{"compound": "tetragonal Na2RbSe4Ta", "space_group": "I-42m", "system": "substitutional As on the Se site (AsSe), on 1 of 16 sublattice sites", "method": "HSE06 hybrid DFT", "remark": "doubtful: it includes the strain energy of another functional's geometry", "substitution energy [eV]": 2.6}
{"compound": "HfTiAg2", "space_group": "P4mm", "system": "(110) surface, 7.1 Å film", "method": "HSE06 hybrid DFT", "theoretical band gap [eV]": 0.0}
{"compound": "rhombohedral Cd5Se8Sn3", "space_group": "R-3m", "system": "neutral Sn vacancy (VSn), supercell size: 32 atoms, reference: pure elements", "method": "DFT-LDA", "remark": "doubtful: it includes the strain energy of another functional's geometry", "formation energy [eV]": 1.2}
{"compound": "trigonal F6KLiRh", "space_group": "P312", "system": "(11-20) slab, 10.5 Å thick layer", "method": "r2SCAN meta-GGA", "mean distance to the nearest neighbour [Å]": 1.948, "distance between the film's outermost nuclei [Å]": 9.652, "shortest distance between two atoms [Å]": 1.714}